Q: What does ωB97M-V/C-PCM//B3LYP-D4 give for Si–N bond cleavage by HF together with H3O⁺ in the silicon nitride cluster model Si(NHSiH3)(NH2)2-NHSiH3 in aqueous solution (associative route in 1 M pre-associated etchant with 3 extra explicit solvent waters, an alternative to the lowest-lying route located) (remark: this method missed its lab check; ωB97M-V's Si-N barriers are far below those from measured etch rates)?
A: The overall free-energy barrier ΔG‡ (25 °C, largest climb from the reactants or any earlier minimum) is 56.9 kJ/mol.

Q: What does r²SCAN give for an O atom (bonded to 3 In; to 4 In without the defect; 3.98 Å from the defect) at an O vacancy (charge +2; the missing O was bonded to 3 In; nearest metals In at 2.1 Å, In at 2.5 Å, In at 3.3 Å, In at 3.4 Å and In at 3.5 Å) in amorphous In2O3 (remark: such values missed their lab check; a learned potential made the glass; includes a lasting rearrangement of the glass; the sign means little, as η is near 1)?
A: The ¹⁷O C_Q is 2.73 MHz and the electric field gradient asymmetry parameter is 0.96.

Q: What does PBEsol + Landauer transport give for F at the Σ5 [001] symmetric tilt grain boundary with (210) boundary plane in fcc Ir (replacing Ir, 1.21 solute atoms per nm²) (remark: the same calculation in r2SCAN missed its lab check on pure metals' clean boundaries; may not be converged)?
A: The solute-induced increase in specific grain boundary resistance is 0.145 fΩ m², the areal resistance is 0.595 fΩ m², the average reflection probability R is 55.1 % and the Landauer–Büttiker conductance per unit area is 0.9265 ×10¹⁵ S/m².

Task: estimate the RPBE//r2SCAN+rVV10 result for the reaction O-H* + HfCl4 → O-HfCl3* + HCl (first ligand exchange) on a-InGaZnO4 surface, OH coverage 6.9 nm⁻² (1.16 nm² slab cell) (remark: r2SCAN+rVV10 missed its lab check on barriers; a more strongly bound state lies off this path; one patch of a glass that a learned potential made).
Answer: activation energy from the adsorbed state 0.90 eV and E_a,overall incl. desorption (largest energy increase from any state to a later one) 0.90 eV

Q: What does RPBE//r2SCAN+rVV10 give for the reaction OH(surface) + 1/2 Br2(g) → Br(surface) + 1/2 O2(g) + 1/2 H2(g) on hydroxylated β-Ga2O3(010) surface (5.8 terminal OH nm⁻², 5.8 bridging OH nm⁻²) after substitution of Br for 0.7 OH nm⁻² (lateral cell area of 1.37 nm²) (remark: not checked against measurements)?
A: The mean reaction energy between zero coverage and this coverage is 1.27 eV.

Task: estimate the detailed balance with unit sticking on r2SCAN+rVV10//rev-vdW-DF2 result for CH3CH(CH3)OH on N/Ti-terminated TiN(100) (remark: the same calculation in rev-vdW-DF2 missed its lab check on binding energies).
Answer: desorption rate constant at 200 °C, log10(k/s⁻¹) 7.4, desorption rate constant at 300 °C, log10(k/s⁻¹) 9.0 and desorption rate constant at 400 °C, log10(k/s⁻¹) 10.0

Task: estimate the ωB97M-V//ωB97X-D3(BJ) result for the Br-loss channel forming TiBr3⁻ in DEA to gaseous TiBr4 (remark: not checked against measurements; unsure, as CCSD(T) disagrees).
Answer: thermochemical reaction threshold ΔE(0 K) 0.39 eV

Task: estimate the r2SCAN on r2SCAN+rVV10 geometries result for a free-standing (111) film of 5 cation layers cut from rhombohedral (R3) HfO2 (indexed on a 5.1 × 5.1 × 5.1 Å cell, with 4 H2O taken up on each face per 44 Å² cell, faces named by its polarization as cut) (remark: not checked against measurements; the film left that phase as it relaxed, and what it became depends on the search; some molecules are loosely bound and turn easily; sensitive to the arrangement of H).
Answer: vacuum-level shift on going from the negatively to the positively polarised face 1.48 eV

Task: estimate the harmonic transition-state theory on optB88-vdW//rev-vdW-DF2 result for the reaction cyclo[CH2CH2CH2CHCH2CH2CHCH]* → cod* + H* on Al-terminated θ-CuAl2(001) (cod: 1,5-cyclooctadiene) (remark: the same calculation in rev-vdW-DF2 missed its lab check on barriers; the surface itself rearranges).
Answer: 200 °C forward rate constant, log10(k/s⁻¹) 2.2, 300 °C forward rate constant, log10(k/s⁻¹) 4.1, 400 °C forward rate constant, log10(k/s⁻¹) 5.4 and log10 of the backward rate constant in site⁻¹ s⁻¹ at 300 °C and unit coverages 5.9

Q: What does ωB97X-D3(BJ) give for an intermediate in the insertion reaction Al(CH3)2Cl + SiH2 → Al(SiH2Cl)(CH3)2 in the gas phase (total spin 0, having both the existing and the new bonds)?
A: The entropy with respect to the infinitely separated reactants (298 K, 1 bar) is -157.7 J/(mol K) and the net Hirshfeld charge on the first reactant moiety is -0.02 e.

Task: estimate the HSE result for the Zn_{Si} defect in 4H-carborundum (P63mc) (lattice site of multiplicity 2 and Wyckoff letter b, bonded to 4 C, bond lengths averaging 1.89 Å).
Answer: nearest-neighbour Zn–C distance, charge state -2 2.04 Å and magnitude of the Zn displacement from its lattice site for defect charge -2 0.01 Å

Q: What does scalar-relativistic PBE0 give for the barium–mercury neutral-atom pair in isolation (state: lowest found, energy reference: free atoms) (remark: not checked against measurements)?
A: The V(r = 0.4 Å) is 9308.2 eV, the V(r = 0.45 Å) is 6529.9 eV, the V(r = 0.5 Å) is 4738.6 eV, the V(r = 0.6 Å) is 2639.4 eV, the V(r = 0.7 Å) is 1528.6 eV and the V(r = 0.8 Å) is 932.1 eV.

Task: estimate the r2SCAN+rVV10 result for the reaction Si-H + H2O → Si-OH + H2 of one molecule with one Si-H bond in non-crystalline SiCN hydrogenated to 39 at.% H (cell formula Si36N22C28H54) (one typical bond, r(Si–H) = 1.5 Å, CN(attacked Si) = 1 H + 1 N + 2 C, CN(leaving H) = 1 Si) (remark: barely checked against measurements; the glass is a bond-switching model; probably about 0.2 eV too low, to judge by coupled cluster on molecules).
Answer: reaction barrier measured from the free molecule and the empty glass 1.46 eV and activation energy E_a from the lowest-energy pre-reaction state at the bond 1.93 eV

Q: What does ωB97M-V//ωB97X-D3(BJ) give for the gas-phase dissociative ionization e⁻ + nOctSH → CH3CH2CH2CH2CH2CH2CH2 + CH2SH⁺ + 2 e⁻ (parent molecule: 1-octanethiol) (remark: not checked against measurements)?
A: The thermochemical reaction threshold ΔE(0 K) is 11.03 eV.

Task: estimate the transition-state theory on rev-vdW-DF2//r2SCAN+rVV10 result for tricarbonyl(trimethylenemethane)ruthenium adsorbed on a full inhibitor layer of benzenethiol (bound by PhSH → C6H5* + S* + ½ H2; 1.9 per nm²) on clean Ru(0001) surface (surface cell area 1.57 nm², p = 10 Pa) (remark: not checked against measurements; it binds more strongly between the inhibitors; rates may be too high at low temperature; with estimated vibrations).
Answer: log10 of the equilibrium fractional coverage of the molecular (non-dissociated) precursor state at 250 °C, ignoring its reactions -9.4

Task: estimate the r²SCAN result for the (N_{O}–V_{O}) defect complex in corundum (aluminum(III) oxide) (charge state +1) (remark: such values missed their lab check, which had only other elements).
Answer: Al 2p binding-energy shift from the defect-free crystal in the initial-state approximation (average of 2 atoms 1.6 Å from the defect center) -0.06 eV, initial-state Al 2p core-level binding energy shift relative to the pristine crystal for an atom 2.3 Å from the defect center -0.22 eV, initial-state Al 2p core-level binding energy shift relative to the pristine crystal for an atom 2.5 Å from the defect center 0.76 eV, initial-state Al 2p core-level binding energy shift relative to the pristine crystal for an atom 3.0 Å from the defect center 0.14 eV and initial-state Al 2p core-level binding energy shift relative to the pristine crystal for an atom 3.1 Å from the defect center 0.77 eV

Q: What does BEEF-vdW on rescaled rev-vdW-DF2 geometries give for Si in place of one Ru atom 4.2 Å below the Ru/Si-terminated CsCl-type RuSi(110) surface (remark: the same calculation in rev-vdW-DF2 missed its lab check on pure metals)?
A: The ΔE_sub (Si from Si(s), Ru to Ru(s)) is 3.47 eV.

Q: What does HSE06 on r2SCAN geometries give for a Ga atom (bonded to 6 O; 3.35 Å from the defect) at interstitial H (charge -1; as H on metal; nearest metals In at 1.8 Å, In at 2.1 Å, Ga at 2.9 Å, In at 3.0 Å and Ga at 3.4 Å) in amorphous oxide with a metal composition of In:Ga:Zn = 2:3:1 (remark: such values missed their lab check; a learned potential made the glass; usually not the lowest form at this charge)?
A: The quadrupole interaction constant C_Q of the ⁷¹Ga nucleus is 9.5 MHz.

Task: estimate the scalar-relativistic LDA result for the argon–krypton neutral-atom pair in isolation (state: lowest found, energy reference: free atoms) (remark: the same calculation in r2SCAN missed its lab check on noble gases' repulsion below 80 eV).
Answer: V(r = 0.5 Å) 1238.0 eV, V(r = 0.6 Å) 703.9 eV, V(r = 0.7 Å) 439.6 eV, V(r = 0.8 Å) 290.5 eV, V(r = 0.9 Å) 196.4 eV and V(r = 1 Å) 133.5 eV

Task: estimate the HSE06 (partly with r2SCAN force constants) + T-matrix and Boltzmann transport result for Cu incorporated on the B sublattice in cubic boron arsenide (F-43m, cubic) (charge state -2, free-carrier scattering neglected, defect concentration 1 × 10²⁰ cm⁻³, T = 300 K, RTA) (remark: the same calculation in r2SCAN missed its lab check on dopants that give free carriers).
Answer: frequency up to which the spectral thermal conductivity integrates to 50% of κ_lat 2.8 THz and phonon mean-free-path threshold below which 50% of heat conduction occurs 210 nm

Q: What does PBEsol + a wind-force scattering model give for the jump of one solute Co atom into a neighboring Cu vacancy in copper (Fm-3m) (d = 2.53 Å, Δ(x, y, z) = (0, 0.5, 0.5) in fractional coordinates) (remark: the same calculation in r2SCAN missed its lab check; the saddle point is unconfirmed; the functionals differ widely)?
A: The electron-wind coefficient K = Z*_wind ρ for current along the jump (negative for a push along the electron flow) is -461 μΩ·cm.

Task: estimate the rev-vdW-DF2 result for adsorbed Si2H6 on Si-terminated TaSi2(10-12) carrying 6.5 pre-adsorbed I per nm² (simulation cell of 1.53 nm² in the surface plane) (remark: the surface itself rearranges; an adsorbed state may be short-lived; the search may have missed a lower arrangement of the layer).
Answer: longest Si–H bond in the adsorbed species 1.50 Å and intramolecular Si–Si bond length of the adsorbed species 2.35 Å

Q: What does HSE give for Fe-doped monoclinic HfO2 (P21/c) with Fe on 18.8% of cation sites and charge-compensating vacancies on 4.69% of O sites (stress-free, Hf26Fe6O61 SQS supercell, one configuration) (remark: not checked against measurements; an electronic state is unsure)?
A: The computed E_g (counting any defect levels) is 3.34 eV.

Task: estimate the GGA-PBEsol result for silicon(IV) oxide (P3121) (low-quartz structure, shear plane (01-11), shear direction [2-1-10], all other stresses zero) (remark: the indices depend on the axes' setting, which may be turned 180° about c from the usual one).
Answer: true shear stress at a shear strain of 1.4% 0.35 GPa, true shear stress at a shear strain of 3.5% 0.86 GPa, true shear stress at a shear strain of 7% 1.89 GPa, true shear stress at a shear strain of 10.5% 3.17 GPa, true shear stress at a shear strain of 14% 4.78 GPa and true shear stress at a shear strain of 17.5% 6.64 GPa

Q: What does r2SCAN+rVV10 give for non-polar orthorhombic (Pbcn) HfO2 with Zr on 50% of the cation sites, with the dopants filling adjacent cation planes in turn, normal to the polar phase's a axis (Hf16Zr16O64 supercell, zero stress) (remark: not checked against measurements)?
A: The relative energy with respect to the ferroelectric Pca2_1 phase is 89.2 meV per formula unit.

Task: estimate the PBEsol ΔSCF on r2SCAN+rVV10 geometries result for a C atom (in CH3; bonded to 3 H, and to Si of the surface) of reacted CH2 (turned into CH3 (with H from the slab, on Si)) on H-terminated Si(100)-(2×1) (one H per dimer atom) (areal coverage of 0.85 per square nanometer) (remark: other products may be lower).
Answer: BE(C 1s) relative to E_vac of the surface prior to adsorption (single-line experimental calibration) 288.78 eV

Q: What does rev-vdW-DF2 give for cyclo[CCHCHCHCHCH]* on Si-terminated Mo3Si(110) (remark: this method missed its lab check)?
A: The formation energy relative to CH4(g) and H2(g) is 6.13 eV.

Q: What does HSE give for Sr-Zr co-doped wurtzite GaN with 25% Sr and 25% Zr on the cation sites (stress-free, Ga24Sr12Zr12N48 SQS supercell, one configuration) (remark: this method missed its lab check)?
A: The computed E_g (counting any defect levels) is 2.27 eV.

Q: What does HSE06 on r2SCAN geometries give for an O atom (neighbours Zn at 1.87 Å (which has 4 O), In at 2.08 Å (6 O), In at 2.20 Å (6 O); 2.63 Å from the defect) at an O vacancy (charge +1; the missing O was bonded to 1 In and 3 Zn; nearest metals In at 1.8 Å, Zn at 1.9 Å, Zn at 2.2 Å, Zn at 2.6 Å and Zn at 3.3 Å) in amorphous indium-zinc oxide (1:1 In:Zn) (remark: a learned potential made the glass; it may ionize in a larger cell; this form is never the stable one in HSE06)?
A: The s-projected atomic spin population (PAW sphere) is 0.006 electrons and the p-projected spin density integrated over the atomic PAW sphere is 0.053 electrons.

Task: estimate the r2SCAN + transition-state theory with a kT/h prefactor result for a threefold-coordinated Si atom with one dangling bond and three Si neighbours, near the interface between Si2N2O and Si(001) (1.0 Å into the Si from interface 2, total charge -1, reaction: Si-H → H in one of that atom's back bonds) (remark: one path at one site in one model; a carrier stays in the bands, so the reacting atoms have another charge; the same calculation in HSE06 missed its lab check).
Answer: log10(k_f/s⁻¹) with zero-point energy correction at 125 °C -7.0, log10(k_f/s⁻¹) with zero-point energy correction at 400 °C 1.3, log10 of the ZPE-corrected reverse rate constant in s⁻¹ at 125 °C 10.2 and log10 of the ZPE-corrected reverse rate constant in s⁻¹ at 400 °C 11.6

Q: What does PBEsol ΔSCF on r2SCAN+rVV10 geometries give for a C atom (in C10H24MoN3; bonded to 3 H and N; one of 2 alike) of reacted Mo(NtBu)2(NMe2)2 (split into C10H24MoN3 (on Mo) and C2H6N (on Mo)) on bare Mo(110) (coverage 0.65 per nm²) (remark: not checked against measurements; other products may be lower)?
A: The core-level C 1s binding-energy shift (relative to C bonded to 3 H and N in gaseous Mo(NtBu)2(NMe2)2, after adding the adsorbate-free surface's work function) is -0.61 eV.

Q: What does harmonic transition-state theory on optB88-vdW//rev-vdW-DF2 give for the formation of HF* and H* from H2* and F* on the Si-terminated PtSi (011) facet in the b < a < c cell setting (remark: the same calculation in rev-vdW-DF2 missed its lab check on barriers)?
A: The log10 of the forward reaction rate per site in s⁻¹ at unit coverages and 200 °C is -8.5, the log10 of the forward reaction rate per site in s⁻¹ at unit coverages and 300 °C is -5.4, the log10 of the forward reaction rate per site in s⁻¹ at unit coverages and 400 °C is -3.2 and the log10 of the backward rate constant in site⁻¹ s⁻¹ at 300 °C and unit coverages is 5.8.